| compound | symmetry | case | functional | remark | mean electron mass [m_e] |
|---|---|---|---|---|---|
| Ag₂CdSiSTe₃ | Cm | - | MS-PBEl | - | 0.11 |
| GeBi₄STe₆ | P-3m1 | - | LDA | - | 0.20 |
| Ba₄AgAuO₆ | Cmcm | under 20 GPa pressure | PBEsol | - | 0.76 |
| CIN | P4/nmm | - | LDA | - | 1.28 |
| SrMnWO₆ | P312 | - | HSE06 | - | 2.45 |
| Hf₂Sn₃S₁₀ | C2/m | - | r2SCAN+D3(BJ) | - | 0.57 |
| Lu₈O₈H₇F | R3m | - | r²SCAN | - | 0.86 |
| dibarium trisilicate | P2₁ | (001)-plane biaxial strain: +0.75% | r²SCAN | - | 0.47 |
| Ag2MgSiSeTe3 | Cm | - | r²SCAN | - | 0.15 |
| BeHg3S4 | P-43m | +2.4% biaxial strain in the (001) plane, other dimensions held | PBEsol | - | 0.07 |
| RbBaCl₃ | R-3 | - | HSE06 | - | 0.47 |
| LaIrH₆ | R-3m | - | PBEsol | - | 0.57 |
| LuBiC3N6 | R3 | -2% biaxial strain in the (0001) plane | LAK | - | 1.27 |
| LaHfNO₂ | Pmma | under 7.5 GPa pressure | PBEsol | - | 0.49 |
| TiSi₂O₆ | C2 | +1.2% [010] uniaxial strain | PBEsol | doubtful | 5.07 |
| CsCdTlP2 | C2/m | - | r²SCAN | - | 0.16 |